{"formula": "CuSrSb2", "sg": "P4/nmm", "xc": "r²SCAN", "volume per atom [Å³ per atom]": 26}
{"formula": "Na5InS4", "sg": "I222", "xc": "r²SCAN", "formation energy [eV atom⁻¹]": -1.2}
{"formula": "N3S4Cl", "sg": "P21/m", "xc": "r2SCAN+D4", "net magnetization [μB per atom]": 0.0}
{"formula": "VZrF6", "sg": "Fm-3m", "xc": "PET-OMat, harmonic (on a structure that the potential relaxed and DFT didn't)", "lowest zone-center optical phonon frequency (MLIP, imaginary shown as negative) [cm^-1]": 36, "ω_max(Γ) (MLIP, no LO-TO splitting) [cm^-1]": 622, "phonon ω_min over cell-doubling q (ML potential, < 0 if imaginary) [cm^-1]": 38, "largest imaginary phonon frequency from a machine-learning potential (given as negative, 0 if none) [cm^-1]": 0, "maximum phonon frequency (machine-learning potential) [cm^-1]": 627, "first moment of the normalised phonon DOS from a machine-learned potential [cm^-1]": 265}